DFT results

PBEsol ΔSCF on r²SCAN+rVV10 geometries run on bare Ir(111), surface Ir atom (bonded to 9 Ir, and to W of the adsorbate; 0.3 Å above the adsorbate-free surface's top heavy atom) beside the adsorbed product of the step WF6 → WF5* + F*, coverage 0.98 per nm² (remark: its lab check passed, but had no case like this; the product may have lower forms) finished: Ir 4f7/2 BE (vs. EF, one-point calibration to experiment) = 60.61 eV, Ir 4f7/2 BE shift from the substrate signal = -0.19 eV